Calculated properties

NaRuHgAs [P4/nmm] / DFT (PBEsol) / volumetric mass density 7.88 g/cc / D(E_F) 0.37 per eV per atom